DFT results

With DFT-PBEsol, we obtain for trigonal BAlPSb (P3m1) an electron effective mass of 0.26 m₀.
Calculations on InAlP2 (P3m1) with DFT-PBE (remark: doubtful) yield an electron effective mass of 0.14 m₀.
Calculations on rhombohedral B2PSb (R3m) (+1.5% uniaxial deformation along [0001]) with PBE+D3 (remark: doubtful: the gap is so narrow that the bands may be inverted) yield an electron effective mass of 0.31 m₀.
Calculations on tetragonal CdInGaTe4 (I-4) with RPBE yield an electron effective mass of 0.11 m₀.
With DFT-r2SCAN, we obtain for trigonal AlBN2 (P3m1) (-2.25% uniaxial deformation along [1-100]) (remark: doubtful) an electron effective mass of 0.49 m₀.
With DFT-PBE, we obtain for tetragonal TiSi2C3 (I-4m2) ((001) biaxial strain, ε_∥ = +3%, ε_⊥ = 0) (remark: doubtful) an electron effective mass of 0.32 m₀.
In the lab, CdSe (P63mc) at ambient pressure shows an electron mass of 0.13 m_e (at Γ). Calculations on cadmoselite (cadmium selenide) (P = 1 GPa) with DFT (LDA) yield an electron effective mass of 0.05 m₀.
Calculations on cubic ordered Na1.25Li0.75Te (P-43m) with DFT-r2SCAN yield an electron effective mass of 0.25 m₀.
Measurements on unstrained SiC (zincblende, F-43m) find an electron mass of 0.31 m_e. Calculations on zinc-blende silicon carbide (-2.4% uniaxial deformation along [110]) with optB88-vdW yield an electron effective mass of 0.29 m₀.
Calculations on tetragonal ordered AlAs0.5Sb0.5 (P-4m2) with PBEsol+SOC yield an electron effective mass of 0.12 m₀.
Calculations on ScAlN2 (P3m1) (on the lattice of GaAlN2) with DFT (LDA) yield an electron effective mass of 0.72 m₀.
Calculations on cristobalite-type BAsO4 (I-4) (at 9 GPa) with DFT-PBE yield an electron effective mass of 0.64 m₀.